{"formula": "Hf2Co6B", "sg": "Fm-3m", "xc": "r2SCAN", "formation enthalpy [eV atom⁻¹]": -0.3}
{"formula": "titanium tantalum carbide Ti3Ta2C4", "sg": "No. 12", "case": "spin-orbit: if heavy", "xc": "Ziman's formula (on r2SCAN's electron-phonon coupling, with PBEsol's spin-orbit correction)", "(1/ρ)(dρ/dT) of the phonon-limited resistivity at room temperature in r2SCAN with any SOC correction [% per K]": 0.465}
{"formula": "uranium iridium germanide UIrGe", "sg": "No. 62", "xc": "r2SCAN, with independent particles", "extinction coefficient κ of the film at a wavelength of 193 nm": 2.15, "film refractive index at 193 nm": 1.89, "thickness needed to block 193 nm light to OD 3 [nm]": 49}
{"formula": "K2PtBr4", "sg": "P4/mmm", "xc": "HSE06", "calculated bandgap energy [eV]": 2.8}
{"formula": "ScAl(BO3)2", "sg": "No. 148", "xc": "r2SCAN", "high-frequency dielectric constant ε∞ (r2SCAN)": 3.37}
{"formula": "LiPrIn2 intermetallic", "sg": "No. 63", "xc": "r2SCAN+rVV10", "remark": "4f moments left out", "net spin moment [μ_B/atom]": 0.0}
{"formula": "magnesium mercury fluoride Mg2HgF6", "sg": "No. 162", "case": "(11-22)-oriented surface", "xc": "r2SCAN", "surface energy σ [J m-2]": 0.6}
{"formula": "BaAuSb", "sg": "P63/mmc", "xc": "PBEsol", "calculated density [g/cc]": 8.41, "decomposition energy ΔEd (compound minus competing phases) [meV per atom]": -112, "D(EF) [per eV per atom]": 0.07}
{"formula": "scandium titanium nitride ScTi2N3", "sg": "No. 71", "xc": "r2SCAN", "B0 [GPa]": 266}
{"formula": "CaLa3Si8", "sg": "P-4m2", "xc": "r2SCAN", "formation enthalpy [eV atom⁻¹]": -0.6}
{"formula": "Sb2OSe2", "sg": "C2/m", "xc": "r2SCAN+rVV10", "formation enthalpy [eV atom⁻¹]": -0.7}
{"formula": "B1 HfC", "xc": "r2SCAN+rVV10, from the Fermi surface", "average Drude plasma frequency [eV]": 3.75}